According to HSE, a Fe_{i} center in monoclinic hafnium oxide (space group P21/c) (charge -1, spin 1/2, about C1 symmetry, nucleus: Hf with 7 O at 2.08 to 2.28 Å and 1 Fe at 2.74 Å, 2.74 Å from the atom with the most spin) (remark: hardly checked against measurements for such a metal; the orbital term is left out, and may be large; the isotropic part lacks core polarization) has an isotropic ¹⁷⁷Hf hyperfine coupling a of -10.7 MHz and an axial ¹⁷⁷Hf hyperfine coupling b (A∥ = a + 2b) of -3.31 MHz.